First-principles data

LAK + Boltzmann transport gives fcc Ir(100) slab with one S adsorbate atom per surface supercell (A = 118 Å² per surface cell) (remark: the same calculation in r2SCAN missed its lab check) a diffuseness 1 - p of electron scattering (share of drift momentum lost, 0 if specular) of 0.450, an added resistivity times thickness per surface of a thick film of 3.38 μΩ cm nm, a diffuse-scattering cross-section per defect of 21.7 Å² and a rise in resistivity times thickness over the clean surface's, scaled to one defect per nm² of 1.63 μΩ cm nm.
r²SCAN + Boltzmann transport predicts that F deposited randomly on bcc Mo(211) to an areal density of 8.2 atoms nm⁻² and annealed (averaged over 2 configurations, surface cell area 146 Å²) (remark: this method missed its lab check) has a diffuseness 1 - p of electron scattering (share of drift momentum lost, 0 if specular) of 0.578, an added resistivity times thickness per surface of a thick film (averaged over current directions) of 6.63 μΩ cm nm, an added resistivity times thickness per surface of a thick film (current along [1-1-1]) of 5.89 μΩ cm nm and an added resistivity times thickness per surface of a thick film (current along [01-1]) of 7.36 μΩ cm nm.
PBEsol + Boltzmann transport predicts that fcc Cu(110) with 0.75 ML of Cu adatoms on random lattice sites (averaged over 2 configurations, surface cell area 108 Å²) (remark: the same calculation in r2SCAN missed its lab check) has a diffuseness 1 - p of electron scattering (share of drift momentum lost, 0 if specular) of 0.267, an added resistivity times thickness per surface of a thick film (averaged over current directions) of 3.50 μΩ cm nm, an added resistivity times thickness per surface of a thick film (current along [1-10]) of 3.06 μΩ cm nm and an added resistivity times thickness per surface of a thick film (current along [001]) of 3.94 μΩ cm nm.
PBEsol + Boltzmann transport predicts that Al-terminated CsCl-type NiAl(100) with 7.6 H atoms per nm², deposited at random and annealed (averaged over 2 configurations, surface cell area 131 Å²) (remark: the same calculation in r2SCAN missed its lab check on pure metals) has a diffuseness 1 - p of electron scattering (share of drift momentum lost, 0 if specular) of 0.467 and an added resistivity times thickness per surface of a thick film of 5.35 μΩ cm nm.
r²SCAN + Boltzmann transport predicts that hcp Ru(11-22) with a flat, clean surface (primitive in-plane cell) (remark: this method missed its lab check) has a diffuseness 1 - p of electron scattering (share of drift momentum lost, 0 if specular) of 0.765, an added resistivity times thickness per surface of a thick film (averaged over current directions) of 7.48 μΩ cm nm, an added resistivity times thickness per surface of a thick film (current along [1-100]) of 8.10 μΩ cm nm, an added resistivity times thickness per surface of a thick film (current along [11-2-3]) of 6.87 μΩ cm nm, a diffuseness 1 - p of electron scattering (share of drift momentum lost, 0 if specular) (before relaxation) of 0.753 and an added resistivity times thickness per surface of a thick film (if it were fully diffuse) of 9.78 μΩ cm nm.
LAK + Boltzmann transport predicts that bcc W(100) with one surface W vacancy per cell (161 Å² surface cell) (remark: the same calculation in r2SCAN missed its lab check; the bare face reconstructs in this cell) has a diffuseness 1 - p of electron scattering (share of drift momentum lost, 0 if specular) of 0.626, an added resistivity times thickness per surface of a thick film of 14.36 μΩ cm nm, a diffuse-scattering cross-section per defect of 42.4 Å² and a rise in resistivity times thickness over the clean surface's, scaled to one defect per nm² of 9.71 μΩ cm nm.
LAK + Boltzmann transport predicts that N adatom on Si-terminated CoSi₂(100) (fluorite structure), one per surface cell (A = 113 Å² per surface cell) (remark: the same calculation in r2SCAN missed its lab check on pure metals; the bare face reconstructs in this cell; includes a change of the whole surface's reconstruction) has a diffuseness 1 - p of electron scattering (share of drift momentum lost, 0 if specular) of 0.566, an added resistivity times thickness per surface of a thick film of 9.21 μΩ cm nm, a diffuse-scattering cross-section per defect of -8.5 Å² and a rise in resistivity times thickness over the clean surface's, scaled to one defect per nm² of -1.38 μΩ cm nm.